amorphous InGaZnO4, Zn atom (bonded to 4 O; 3.38 Å from the defect) at an O vacancy (charge +2; the missing O was bonded to 2 Ga and 1 Zn; nearest metals Ga at 2.1 Å, Zn at 2.2 Å, Ga at 2.6 Å, Zn at 3.0 Å and In at 3.2 Å); r2SCAN (remark: such values missed their lab check; a learned potential made the glass); ⁶⁷Zn C_Q 29.6 MHz; η (EFG) 0.66